Computed values

Calculations on a B_Ga-Mn_Ga pair in hexagonal gallium nitride (charge 0, C1 symmetry, local vibrational mode: the highest of 9) with r²SCAN (remark: may lie within the host's longitudinal optical band) yield an isotope shift of the harmonic wavenumber (¹⁰B in place of ¹¹B at the defect's B) of 18.5 cm-1.